{"compound": "Ru₄Ir (101̄1) surface", "space_group": "R3̄m, #166", "system": "6.9-Å-thick slab", "method": "BEEF-vdW", "WF [eV]": 4.90}
{"compound": "Mg₃Y₃AuCu₂ (101̄0) surface", "space_group": "P6̄2m, #189", "system": "6.4-Å-thick slab", "method": "rev-vdW-DF2", "WF [eV]": 3.12}
{"compound": "CoSn (101̄0) surface", "space_group": "P6₃/mmc, #194", "system": "6.7-Å-thick slab", "method": "r2SCAN", "WF [eV]": 4.26}
{"compound": "SrHfB₂C₂ (112̄0) surface", "space_group": "P3̄m1, #164", "system": "4.4-Å-thick slab", "method": "r2SCAN", "WF [eV]": 2.49}
{"compound": "YNiSiN", "system": "slab cut parallel to the (100) plane, with a thickness of about 7 Å, orientation given in the ordered crystal's own axes", "method": "LDA", "WF [eV]": 3.52}
{"compound": "BaIrRhB₂ (100) surface", "space_group": "I4̄m2, #119", "system": "7.8-Å-thick slab", "method": "HSE06", "WF [eV]": 3.68}
{"compound": "Pt5AgZn6", "space_group": "Cmmm", "system": "(010) surface, 18.0 Å film", "method": "r2SCAN", "WF [eV]": 4.78}
{"compound": "CdNiF₄", "system": "slab cut parallel to the (010) plane, approximately 10 Å in thickness, {110}-oriented in the parent tetragonal frame, bromine in place of the outermost fluorine", "method": "LDA", "WF [eV]": 5.46}
{"compound": "Heusler NbCo₂Al (110) surface", "system": "8.3-Å-thick slab", "method": "HSE06", "remark": "doubtful", "WF [eV]": 4.53}
{"compound": "Ni3Al", "space_group": "Pmmn", "system": "(100) surface, 4.0 Å film", "method": "WC", "WF [eV]": 4.83}
{"compound": "Sr2CaMg3", "space_group": "P4/mmm", "system": "(110) surface, 11.5 Å film", "method": "r2SCAN", "WF [eV]": 2.89}
{"compound": "PtAg (010) surface", "space_group": "Pmmn, #59", "system": "4.7-Å-thick slab", "method": "HSEsol+SOC", "remark": "doubtful", "WF [eV]": 5.30}
{"compound": "Ta₂W₃Si₁₀ (001) surface", "space_group": "C2/m, #12", "system": "10.2-Å-thick slab", "method": "PBEsol", "WF [eV]": 4.19}
{"compound": "Pd₅Sn (101̄0) surface", "space_group": "R32, #155", "system": "5.5-Å-thick slab", "method": "HSE12s", "WF [eV]": 4.89}
{"compound": "cubic zirconium trialuminide (111) surface", "system": "11.8-Å-thick slab", "method": "PBEsol", "WF [eV]": 4.48, "lab value": "ZrAl3 (phase not stated): work function 3.31 eV (1400 K, approximate)"}
{"compound": "CsCo₂S₂ (101) surface", "space_group": "I4/mmm, #139", "system": "10.7-Å-thick slab", "method": "BLYP", "remark": "doubtful", "WF [eV]": 3.48}